As1 In5 Sb4 (space group R3m, No. 160) was studied in LDA, where its volume equals 32.4 Å³/atom.
Within rev-vdW-DF2, O2 Pb1 Sn1 (space group P4mm, No. 99) is found to have a volume of 19.0 Å³/atom.